Formula  Space group  System  Functional  Result
CoPtAl$_2$  P4/mmm  -  DFT-LDA  average DOS within approximately ±0.2 eV of the Fermi level 0.482 states/eV per atom; average Fermi velocity 4.854 10⁵ m/s; electron spin polarization in an energy window around E$_F$ -2.48 %; largest local magnetic moment (spin contribution) 0.610 μB
CaLu$_2$ZrCu$_4$  R$\bar{3}$m  +1.5% [0001] uniaxial strain, lateral dimensions fixed  PW91  average DOS within approximately ±0.2 eV of the Fermi level 0.758 states/eV per atom